When magnetite (ferrosoferric oxide) (+3% uniaxial strain along [001]) is calculated with PBEsol+SOC, the density of states within about 0.4 eV of the Fermi level is 1.072 states/eV per atom, the largest spin moment on one atom is 3.770 μB and the largest orbital moment on one atom, in size is 0.062 μB. In the lab, unstrained Fe3O4 (Fd-3m) shows an ordered moment of 3.82 μB (for Fe, A site, polarized neutron diffraction).

We ran rev-vdW-DF2 on platinum monogermanide (PtGe) [Imm2] (on the lattice of SnGe) and found that its density of states within about 0.4 eV of the Fermi level is 0.533 states/eV per atom.